First-principles data

Compound & Space group & System & Method & Remark & E$_{f}$ [eV] \\
\hline
orthorhombic Au-Cu compound AuCu$_{3}$ & Pmmm & neutral Cu vacancy (next to 2 Au and 10 Cu), supercell size: 32 atoms, chemical potential limit: Au-rich & hybrid DFT (HSE06) & doubtful: it includes the strain energy of another functional's geometry & 0.92 \\